AuGaMgPd in No. 47 by r²SCAN -> absorption of a small sphere in water (400 to 700 nm) 24 μm²/μm³, absorption of a small sphere in water (700 to 1350 nm) 3.4 μm²/μm³